Calculated properties

the aqueous conversion of [Pb(C2H7NO)2(H2O)]²⁺ (roughly square pyramidal, singlet, ligand bound by 2 alcohol OH and 2 amine N, protonated at coordinated alcohol O ×2) to [Pb(C2H7NO)2]²⁺ (seesaw, singlet, ligand bound by 2 alcohol OH and 2 amine N, protonated at coordinated alcohol O ×2) (balanced by liquid water; ligand, in any protonation state: ethanolamine) was studied in LC-ωPBE-D3(BJ)/SMD//B3LYP-D4 with no outer waters (remark: not checked against measurements), where its standard Gibbs energy change at 25 °C equals -6.6 kJ/mol.

the aqueous conversion of [GeCl2(H2O)] (trigonal pyramidal, singlet) to [GeCl2(H2O)2] (seesaw, singlet) (balanced with H2O(l)) was studied in ωB97M-V/SMD//B3LYP-D4 with 12 explicit outer waters and a learned potential's vibrations (remark: not checked against measurements; unsure by about 10 kJ/mol), where its standard Gibbs energy change at 25 °C equals 30.0 kJ/mol.

the aqueous-phase transformation of the distorted octahedral complex [NbOBr(OH)₂(H₂O)₂] into the trigonal bipyramidal complex [NbOBr(OH)₂(H₂O)] (both singlets) (balanced with H2O(l)) was studied in ωB97M-V/SMD//B3LYP-D4 with no outer waters (remark: not checked against measurements), where its standard Gibbs energy change at 25 °C equals 16.1 kJ/mol.

Within LC-ωPBE-D3(BJ)/SMD//B3LYP-D4 with no outer waters, the aqueous conversion of [Hg(C10H12N2O8)(H2O)]²⁻ (distorted capped trigonal prismatic, singlet, ligand bound by 2 amine N and 4 carboxyl O) to [Hg(C10H12N2O8)]²⁻ (octahedral, singlet, ligand bound by 2 amine N and 4 carboxyl O) (balanced by liquid water; ligand, in any protonation state: ethylenediaminetetraacetate) (remark: not checked against measurements) is found to have a standard Gibbs energy change at 25 °C of -7.1 kJ/mol.

the aqueous conversion of [Fe(C6H9N3O2)(OH)(H2O)3]²⁺ (octahedral, sextet, ligand bound by 1 carboxyl O and 1 ring N, protonated at amine N and ring N) to [Fe(C6H8N3O2)(H2O)3]²⁺ (octahedral, sextet, ligand bound by 1 amine N, 1 carboxyl O and 1 ring N, protonated at ring N) (balanced by liquid water; ligand, in any protonation state: L-histidinate) was studied in ωB97M-V/SMD//B3LYP-D4 with no outer waters (remark: not checked against measurements), where its standard Gibbs energy change at 25 °C equals 2.4 kJ/mol.

the aqueous conversion of [Ge(C7H5O3)(OH)3(H2O)] (trigonal bipyramidal, singlet, ligand bound by 1 carboxyl O, protonated at phenolic O) to [Ge(C7H4O3)(OH)2(H2O)] (trigonal bipyramidal, singlet, ligand bound by 1 carboxyl O and 1 phenolic O) (balanced by liquid water; ligand, in any protonation state: salicylate) was studied in r2SCAN-D4/SMD//B3LYP-D4 with no outer waters (remark: not checked against measurements), where its standard Gibbs energy change at 25 °C equals 2.8 kJ/mol.

Within LC-ωPBE-D3(BJ)/SMD//B3LYP-D4 with no outer waters, the aqueous conversion of [Cu(NO3)(OH)(H2O)4] (octahedral, doublet, ligand bound by 1 O) to [Cu(NO3)(OH)(H2O)3] (square pyramidal, doublet, ligand bound by 1 O) (balanced by liquid water; ligand, in any protonation state: nitrate) (remark: not checked against measurements) is found to have a standard Gibbs energy change at 25 °C of -16.0 kJ/mol.

Within r2SCAN-D4/SMD//B3LYP-D4 with no outer waters, the aqueous conversion of [Sb(C4H4O6)(OH)4]⁻ (octahedral, singlet, ligand bound by 1 alcohol O and 1 carboxyl O, protonated at alcohol O and carboxyl O) to [Sb(C4H3O6)(OH)3]⁻ (octahedral, singlet, ligand bound by 1 alcohol O and 2 carboxyl O, protonated at alcohol O) (balanced by liquid water; ligand, in any protonation state: L-tartrate) (remark: not checked against measurements) is found to have a standard Gibbs energy change at 25 °C of -0.2 kJ/mol.

the aqueous conversion of [Zr(C6H4NO2)(OH)3(H2O)] (distorted octahedral, singlet, ligand bound by 1 carboxyl O and 1 ring N) to [Zr(C6H4NO2)(OH)3(H2O)2] (octahedral, singlet, ligand bound by 1 carboxyl O) (balanced by liquid water; ligand, in any protonation state: picolinate) was studied in PBE0-D3(BJ)/SMD//B3LYP-D4 with no outer waters (remark: not checked against measurements), where its standard Gibbs energy change at 25 °C equals 27.8 kJ/mol.

Within LC-ωPBE-D3(BJ)/SMD//B3LYP-D4 with no outer waters, the aqueous conversion of [MoO2(C2HO4)2(H2O)] (distorted octahedral, singlet, ligand bound by 3 carboxyl O, protonated at carboxyl O ×2) to [MoO2(C2HO4)2(H2O)2] (octahedral, singlet, ligand bound by 2 carboxyl O, protonated at carboxyl O ×2) (balanced by liquid water; ligand, in any protonation state: oxalate) (remark: not checked against measurements) is found to have a standard Gibbs energy change at 25 °C of 17.1 kJ/mol.

the aqueous conversion of [Hg(SO4)2(H2O)4]²⁻ (octahedral, singlet, ligand bound by 2 sulfuryl O) to [Hg(SO4)2(H2O)2]²⁻ (seesaw, singlet, ligand bound by 2 sulfuryl O) (balanced by liquid water; ligand, in any protonation state: sulfate) was studied in LC-ωPBE-D3(BJ)/SMD//B3LYP-D4 with no outer waters (remark: not checked against measurements), where its standard Gibbs energy change at 25 °C equals -18.0 kJ/mol.

Within LC-ωPBE-D3(BJ)/SMD//B3LYP-D4 with no outer waters, the aqueous conversion of [Ru(NH3)5(H2O)2]⁴⁺ (capped trigonal prismatic, singlet) to [Ru(NH3)5(H2O)]⁴⁺ (octahedral, triplet) (balanced by liquid water) (remark: not checked against measurements) is found to have a standard Gibbs energy change at 25 °C of -15.6 kJ/mol.

Within LC-ωPBE-D3(BJ)/SMD//B3LYP-D4 with no outer waters, the aqueous conversion of [WO3(C6H5O)(OH)]²⁻ (distorted trigonal bipyramidal, singlet, ligand bound by 1 phenolic O) to [WO2(C6H5O)(OH)3]²⁻ (octahedral, singlet, ligand bound by 1 phenolic O) (balanced by liquid water; ligand, in any protonation state: phenolate) (remark: not checked against measurements) is found to have a standard Gibbs energy change at 25 °C of 17.1 kJ/mol.

Within ωB97M-V/SMD//B3LYP-D4 with no outer waters, the aqueous conversion of [MoO2(C3H2O4)(C3H3O4)(H2O)]⁻ (distorted octahedral, singlet, ligand bound by 3 carboxyl O, protonated at carboxyl O) to [MoO2(C3H2O4)(C3H3O4)]⁻ (octahedral, singlet, ligand bound by 4 carboxyl O, protonated at carboxyl O) (balanced by liquid water; ligand, in any protonation state: malonate) (remark: not checked against measurements) is found to have a standard Gibbs energy change at 25 °C of -5.5 kJ/mol.

Within PBE0-D3(BJ)/SMD//B3LYP-D4 with no outer waters, the aqueous conversion of [Bi(C2H4NO2)(OH)(H2O)3]⁺ (pentagonal pyramidal, singlet, ligand bound by 1 amine N and 1 carboxyl O) to [Bi(C2H4NO2)(OH)(H2O)2]⁺ (square pyramidal, singlet, ligand bound by 1 amine N and 1 carboxyl O) (balanced by liquid water; ligand, in any protonation state: glycinate) (remark: not checked against measurements) is found to have a standard Gibbs energy change at 25 °C of -6.5 kJ/mol.

Within ωB97M-V/SMD//B3LYP-D4 with no outer waters, the aqueous conversion of [Fe(C2H8N2)3]³⁺ (octahedral, doublet, ligand bound by 6 amine N) to [Fe(C2H8N2)2(C2H9N2)(OH)]³⁺ (octahedral, doublet, ligand bound by 5 amine N, protonated at amine N) (balanced by liquid water; ligand, in any protonation state: ethylenediamine) (remark: not checked against measurements) is found to have a standard Gibbs energy change at 25 °C of 32.0 kJ/mol.

Within ωB97M-V/SMD//B3LYP-D4 with no outer waters, the aqueous conversion of [Ba(H2O)9]²⁺ (tricapped trigonal prismatic, singlet) to [Ba(H2O)8]²⁺ (square antiprismatic, singlet) (balanced by liquid water) (remark: not checked against measurements) is found to have a standard Gibbs energy change at 25 °C of -0.6 kJ/mol.

the aqueous conversion of [Ba(C2O4)(OH)(H2O)6]⁻ (distorted dodecahedral, singlet, ligand bound by 1 carboxyl O) to [Ba(C2O4)(OH)(H2O)5]⁻ (capped trigonal prismatic, singlet, ligand bound by 1 carboxyl O) (balanced by liquid water; ligand, in any protonation state: oxalate) was studied in ωB97M-V/SMD//B3LYP-D4 with no outer waters (remark: not checked against measurements), where its standard Gibbs energy change at 25 °C equals -4.8 kJ/mol.

Within r2SCAN-D4/SMD//B3LYP-D4 with no outer waters, the aqueous conversion of [In(C5H8NO2)(H2O)4]²⁺ (octahedral, singlet, ligand bound by 1 amine N and 1 carboxyl O) to [In(C5H9NO2)(OH)(H2O)5]²⁺ (pentagonal bipyramidal, singlet, ligand bound by 1 carboxyl O, protonated at amine N) (balanced by liquid water; ligand, in any protonation state: L-prolinate) (remark: not checked against measurements) is found to have a standard Gibbs energy change at 25 °C of 12.5 kJ/mol.

the aqueous conversion of [Fe(C6H12NO4)(H2O)2]²⁺ (distorted octahedral, sextet, ligand bound by 2 alcohol OH, 1 amine N and 1 carboxyl O, protonated at coordinated alcohol O ×2) to [Fe(C6H13NO4)(OH)(H2O)4]²⁺ (octahedral, sextet, ligand bound by 1 carboxyl O, protonated at alcohol O ×2 and amine N) (balanced by liquid water; ligand, in any protonation state: bicinate) was studied in r2SCAN-D4/SMD//B3LYP-D4 with no outer waters (remark: not checked against measurements), where its standard Gibbs energy change at 25 °C equals -1.0 kJ/mol.

Within ωB97M-V/SMD//B3LYP-D4 with no outer waters, the aqueous conversion of [Cu(H2O2)(O2)(H2O)4]⁺ (octahedral, triplet, ligand bound by 1 O and 1 OH, protonated at O and coordinated O) to [Cu(H2O2)(O2)(H2O)3]⁺ (octahedral, singlet, ligand bound by 2 O and 1 OH, protonated at O and coordinated O) (balanced by liquid water; ligand, in any protonation state: peroxide) (remark: not checked against measurements; a ligand is largely a radical, so the oxidation state is only formal) is found to have a standard Gibbs energy change at 25 °C of 69.2 kJ/mol.

the aqueous conversion of [TiCl2(OH)(H2O)3] (octahedral, doublet) to [TiCl2(OH)(H2O)2] (trigonal bipyramidal, doublet) (balanced with H2O(l)) was studied in r2SCAN-D4/SMD//B3LYP-D4 with no outer waters (remark: not checked against measurements), where its standard Gibbs energy change at 25 °C equals 10.7 kJ/mol.

the aqueous conversion of [Fe(NO3)(OH)(H2O)4] (octahedral, quintet, ligand bound by 1 O) to [Fe(NO3)(OH)(H2O)3] (octahedral, quintet, ligand bound by 2 O) (balanced by liquid water; ligand, in any protonation state: nitrate) was studied in PBE0-D3(BJ)/SMD//B3LYP-D4 with no outer waters (remark: not checked against measurements), where its standard Gibbs energy change at 25 °C equals -10.4 kJ/mol.

Within ωB97M-V/SMD//B3LYP-D4 with no outer waters, the aqueous conversion of [TiCl2(OH)3(H2O)]²⁻ (distorted octahedral, doublet) to [TiCl2(OH)3]²⁻ (trigonal bipyramidal, doublet) (balanced with H2O(l)) (remark: not checked against measurements) is found to have a standard Gibbs energy change at 25 °C of -11.6 kJ/mol.

the aqueous conversion of [Ga(CH2N5)(CH3N5)(OH)2(H2O)] (trigonal bipyramidal, singlet, ligand bound by 2 ring N, protonated at ring N) to [Ga(CH3N5)2(OH)3] (trigonal bipyramidal, singlet, ligand bound by 2 ring N, protonated at ring N ×2) (balanced by liquid water; ligand, in any protonation state: 5-aminotetrazolate) was studied in r2SCAN-D4/SMD//B3LYP-D4 with no outer waters (remark: not checked against measurements), where its standard Gibbs energy change at 25 °C equals 0.8 kJ/mol.

Within PBE0-D3(BJ)/SMD//B3LYP-D4 with no outer waters, the aqueous conversion of [Bi(C6H5O2)(H2O)6]²⁺ (distorted pentagonal bipyramidal, singlet, ligand bound by 1 phenolic O, protonated at phenolic O) to [Bi(C6H5O2)(H2O)4]²⁺ (pentagonal pyramidal, singlet, ligand bound by 1 phenolic O and 1 phenolic OH, protonated at coordinated phenolic O) (balanced by liquid water; ligand, in any protonation state: catecholate) (remark: not checked against measurements) is found to have a standard Gibbs energy change at 25 °C of -11.3 kJ/mol.

Within ωB97M-V/SMD//B3LYP-D4 with no outer waters, the aqueous conversion of [Cu(C8H4O4)(H2O)2]⁻ (T-shaped, singlet, ligand bound by 1 carboxyl O) to [Cu(C8H4O4)(H2O)3]⁻ (tetrahedral, singlet, ligand bound by 1 carboxyl O) (balanced by liquid water; ligand, in any protonation state: phthalate) (remark: not checked against measurements) is found to have a standard Gibbs energy change at 25 °C of 4.9 kJ/mol.

the aqueous conversion of [Zr(HPO4)2(OH)(H2O)2]⁻ (pentagonal bipyramidal, singlet, ligand bound by 4 phosphoryl O, protonated at phosphoryl O ×2) to [Zr(HPO4)2(OH)(H2O)3]⁻ (pentagonal bipyramidal, singlet, ligand bound by 3 phosphoryl O, protonated at phosphoryl O ×2) (balanced by liquid water; ligand, in any protonation state: phosphate) was studied in ωB97M-V/SMD//B3LYP-D4 with no outer waters (remark: not checked against measurements), where its standard Gibbs energy change at 25 °C equals 6.7 kJ/mol.

Within ωB97M-V/SMD//B3LYP-D4 with no outer waters, the aqueous conversion of [Ce(C2H5NO2)2(OH)2(H2O)4]²⁺ (dodecahedral, singlet, ligand bound by 2 carboxyl O, protonated at amine N ×2) to [CeO(C2H5NO2)2(H2O)3]²⁺ (octahedral, singlet, ligand bound by 2 carboxyl O, protonated at amine N ×2) (balanced by liquid water; ligand, in any protonation state: glycinate) (remark: not checked against measurements) is found to have a standard Gibbs energy change at 25 °C of 5.1 kJ/mol.

Within ωB97M-V/SMD//B3LYP-D4 with 12 explicit outer waters and a learned potential's vibrations, the aqueous conversion of [Y(SO4)(OH)(H2O)6] (dodecahedral, singlet, ligand bound by 1 sulfuryl O) to [Y(SO4)(OH)(H2O)4] (capped trigonal prismatic, singlet, ligand bound by 2 sulfuryl O) (balanced by liquid water; ligand, in any protonation state: sulfate) (remark: not checked against measurements; unsure by about 10 kJ/mol) is found to have a standard Gibbs energy change at 25 °C of 28.0 kJ/mol.

Within ωB97M-V/SMD//B3LYP-D4 with no outer waters, the aqueous conversion of [Si(C3H2O4)2(OH)2]²⁻ (octahedral, singlet, ligand bound by 4 carboxyl O) to [Si(C3H2O4)(C3H3O4)(OH)3]²⁻ (trigonal bipyramidal, singlet, ligand bound by 2 carboxyl O, protonated at carboxyl O) (balanced by liquid water; ligand, in any protonation state: malonate) (remark: not checked against measurements) is found to have a standard Gibbs energy change at 25 °C of 20.9 kJ/mol.

the aqueous conversion of [Y(C3H2O4)2(H2O)5]⁻ (square antiprismatic, singlet, ligand bound by 3 carboxyl O) to [Y(C3H2O4)2(H2O)6]⁻ (dodecahedral, singlet, ligand bound by 2 carboxyl O) (balanced by liquid water; ligand, in any protonation state: malonate) was studied in PBE0-D3(BJ)/SMD//B3LYP-D4 with no outer waters (remark: not checked against measurements), where its standard Gibbs energy change at 25 °C equals 19.9 kJ/mol.